Simulation summary

bare Mo(110) versus amorphous Si3N4 with 4.3 NH2 and 4.3 NH per nm², initial uptake of MoCl5 after the inhibitor hexafluoroacetylacetone (enol) (100 Pa; a layer with a one-molecule gap in each cell wherever it stays), precursor at 10 Pa
functional: transition-state theory on rev-vdW-DF2//r²SCAN+rVV10 (no better than guessing on published processes)
remark: this method missed its lab check on sticking probabilities; first steps on ideal surfaces, not a film's selectivity; one patch of a glass that a learned potential made; the slab has a lower form; this approach missed its lab check on selectivity; uptake on Mo(110) may be too high; uptake on Si3N4 is rough
log10 of the uptake selectivity for Mo(110) over Si3N4 (ratio of rates) at 250 °C: 4.8
log10 of the uptake selectivity for Mo(110) over Si3N4 (ratio of rates) at 400 °C: 4.8
log10 of the uptake selectivity for Mo(110) over Si3N4 (ratio of rates) at 550 °C: 4.8